Computed values

r2SCAN run on (100)-oriented tetragonal Ti3Sr4GeO12 surface (P4/mnc) finished: IP = 6.4 eV